Calculated properties

crystal & space group & case & method & remark & result & measured \\
\hline
scandium monotelluride (ScTe) & P6$_{3}$/mmc & (10$\bar{1}$0) plane strained biaxially by -0.75% & HSE06 & - & density of states within about 0.2 eV of the Fermi level 0.414 states/eV per atom; energy relative to the unstrained cell 0.832 meV/atom; mean in-plane stress, positive in tension -0.731 GPa & - \\
SnPbAs$_{2}$ & R3m & - & LDA & - & density of states within about 0.2 eV of the Fermi level 0.452 states/eV per atom; mean Fermi velocity 7.905 10⁵ m/s; shear modulus (Hill average) 22.21 GPa; Young's modulus (Hill average) 59.68 GPa; elastic constant C11 94.73 GPa; elastic constant C12 39.11 GPa & - \\
Sr$_{2}$Pt$_{4}$AgP$_{3}$ & P$\bar{4}$m2 & - & N12 & - & volume 18.2 Å³ per atom & - \\
Os$_{3}$Ge & Pm$\bar{3}$m & - & PBEsol & - & density of states within about 0.2 eV of the Fermi level 1.656 states/eV per atom; mean Fermi velocity 2.952 10⁵ m/s; spin polarisation near the Fermi level 1.21 %; largest spin moment on one atom 0.193 μB & - \\
Hf4NbC3N2 & R-3m & - & PBEsol & - & volume 11.6 Å³ per atom & - \\
TaNbC$_{2}$ & P2/m & ordered, space group P2/m & PET-MAD-S 1.6 (machine-learned potential) & - & volume 11.2 Å³ per atom & - \\
elemental selenium (Se) & C2/c & - & HSE06+D3(BJ) & - & computed band gap 1.77 eV & Se (P3121): band gap 1.8 eV (0 K) \\
CaRhN & P4$_{2}$/mmc & - & HSE06 & doubtful: it includes the strain energy of another functional's geometry & formation energy -0.67 eV per atom & - \\
TiSi & Cmmm & +0.5% uniaxial strain along [001] & MACE-MPA-0 (machine-learned potential) & - & lowest optical phonon at the zone centre (negative if imaginary) 147.6 cm⁻¹ & - \\
PdNiCuSn & Pmmm & - & PBEsol & - & volume 14.0 Å³ per atom & - \\
CrRu$_{5}$Si$_{4}$ & P4/mmm & - & PBEsol & not the ground state & elastic constant C33 439.2 GPa; elastic constant C44 107.3 GPa; largest spin moment on one atom 1.795 μB; Poisson's ratio (Hill average) 0.281; longitudinal speed of sound in a polycrystal 6.758 km/s; transverse speed of sound in a polycrystal 3.728 km/s & - \\
In$_{2}$S$_{2}$Te & Immm & - & SevenNet-l3i5 (machine-learned potential) & - & formation energy -0.41 eV per atom & - \\
LaLu$_{2}$O$_{4}$ & Cmcm & - & SevenNet-0 (machine-learned potential) & - & formation energy -3.36 eV per atom & - \\
Cr$_{3}$Sn & Pm$\bar{3}$n & same cell size and shape as Mo$_{3}$Sn & PBEsol & - & net magnetic moment 0.00 μB per atom & - \\
RbBaCl3 & R-3 & - & HSE06 & - & density 2.716 g/cm³; mean distance to the nearest neighbour 3.101 Å; lattice constant a 8.061 Å; lattice constant c 21.45 Å; mean distance from the Ba site to its 6 nearest neighbours 3.071 Å & - \\
beta-MgMoO4 & C2/m & +4.5% uniaxial strain along [100], other dimensions held & PBEsol & doubtful & mean electron effective mass 3.20 electron masses & - \\